Simulation summary

Within PBEsol ΔSCF on HSE06 geometries, a Ga atom (bonded to 4 N at 1.93 to 1.95 Å; 2.4 Å from the defect's centre; 6.1 Å into the GaN from the interface at the Ga face (0001) of GaN) at interstitial H (charge +1; 5.4 Å into the GaN from the interface at the N face (000-1) of GaN) in a stack of pseudomorphic Al0.25Ga0.75N on GaN(0001) (remark: atoms' shifts narrowly missed their lab check; one small model of the interface; the alloy is an ordered stand-in) is found to have an initial-state term of the Ga 2p XPS chemical shift, measured from the mean peak position within the GaN layer of the defect-free model of 0.36 eV and a screening part of ΔBE(Ga 2p) vs. avg. BE inside defect-free GaN of 0.01 eV.